Calculated properties

Crystal; System; Functional; Remark; Result
tetragonal P42/nmc ZrO2 with Sr substituting 3.12% of the cation sites and charge-compensating vacancies on 1.56% of the O sites; clamped to the polar phase's (111) plane at -1% biaxial strain, in its own lowest orientation, one quasi-random Zr31SrO63 cell; DFT-LDA; the same calculation in r2SCAN+rVV10 missed its lab check; energy difference from the polar Pca2_1 film, E − E_film(Pca2_1) -5.5 meV per formula unit
180° DW on (110) in o-ZrO2 (Pca21); with the tetragonal pattern reversed and the polar layers in register; DFT (PBEsol); not checked against measurements; "domain wall energy per unit area 154.2 mJ/m²; domain-wall migration barrier for a one-step move of the whole wall, oxygen crossing the cation plane 38.7 mJ/m²; polarisation change across the domain wall, with oxygen crossing the cation plane 132.6 μC/cm²"